amorphous In-Ga-Zn oxide (In:Ga:Zn = 2:1:3), O atom (bonded to 1 Ga and 2 Zn at 1.77 to 1.97 Å), defect-free, quenched sample 2; LAK on r2SCAN geometries (remark: such values missed their lab check; a learned potential made the glass); ¹⁷O quadrupole coupling constant (C_Q) 4.30 MHz
bcc Mo(110) / MnP-type PtSi(010) junction, stacking from bottom to top, 14:3 coincidence cell, strain ≤ 2.1%, close-packed rows rotated by 6° from one crystal to the next; RPBE (remark: the same calculation in r2SCAN missed its lab check; an idealized interface); Wad of the Mo/PtSi interface with Mo below 2.94 J m⁻²
solid Al(C8H20N3)Cl2 (C8H20N3 has SMILES CN(C)CC[N-]CCN(C)C), ordered P21/c representation of a disordered molecular crystal, 4-formula-unit primitive cell, hypothetically packed as in the analogous Ga compound; PBE0-D4//rev-vdW-DF2 (remark: the same calculation in rev-vdW-DF2 missed its lab check on differences between like compounds); sublimation energy at 0 K without ZPE 89.9 kJ/mol; subl. enthalpy (298 K, ΔE_static − 2RT approximation) 84.9 kJ/mol; D4 dispersion contribution to the static sublimation energy 89.8 kJ/mol
SiO2 on polar-face GaN, N atom (bonded to 1 Si at 1.84 Å and 3 Ga at 1.97 to 2.06 Å; 2.4 Å from the defect's centre; 0.3 Å into the GaN from the interface at the N face (000-1) of GaN) at interstitial H (charge -1; 2.0 Å into the GaN from the interface at the N face (000-1) of GaN) in a stack; HSE06 ΔSCF (remark: atoms' shifts narrowly missed their lab check; one small model of the interface); N 1s binding energy minus its average over interior sites of the GaN without the defect -0.52 eV
non-crystalline In–Ga–Zn oxide with [In]:[Ga]:[Zn] = 1:4:1, O atom (bonded to 1 In and 2 Ga; 3.75 Å from the defect) at interstitial H (charge -1; as H on metal; nearest metals In at 1.9 Å, In at 2.0 Å, Zn at 2.8 Å, In at 2.9 Å and Ga at 3.2 Å); r2SCAN meta-GGA (remark: such values missed their lab check; a learned potential made the glass; usually not the lowest form at this charge); ¹⁷O quadrupole coupling constant (C_Q) 4.95 MHz; quadrupolar asymmetry 0.63
O2 adsorbed on the MeCp-precovered Ir(111) surface (1.2 MeCp/nm²), slab area 1.61 × 10⁻¹⁴ cm² per cell; optB88-vdW//rev-vdW-DF2 (remark: the same calculation in rev-vdW-DF2 missed its lab check on clean surfaces; the clean surface's cell may differ in width); ΔE_ads relative to the clean surface (positive = weaker adsorption) -0.16 eV
amorphous phase of As2Se3, reaction As-As + H2O → As-OH + H-As of one molecule with one As-As bond, at one 2.52 Å bond picked for a low transition state, with the attacked As bonded to 2 Se and 1 As, and the leaving As to 2 Se and 1 As at angles of 86° and 96° to the bond, in the product; r2SCAN+rVV10 (remark: a learned potential made the glass; other bonds change too); QTAIM charge of the attacked As center 0.97 e; Bader charge on the leaving As atom 0.61 e; q_Bader(O of the molecule) -1.19 e; Bader charge q(H) of the transferred atom -0.22 e
otherwise hydrogen-covered (000-1) face of 4H-SiC with bilayer steps, reaction H(g) + CH3* → CH2* + H2(g) (abstraction by a radical) at a surface Si atom at a step's edge, neighbouring Si atom carrying H, lateral cell area 2.62 nm²; rev-vdW-DF2//r2SCAN+rVV10 (remark: r2SCAN+rVV10 missed its lab check on barriers; a barrierless path may exist); activation energy with respect to the adsorbed reactant 0.11 eV; relative energy of the transition state (zero = separated reactants) 0.02 eV; Eb,rev referenced to the adsorbed products 0.40 eV; overall barrier height, largest energy difference between any state and a later, higher one, counting desorption 0.11 eV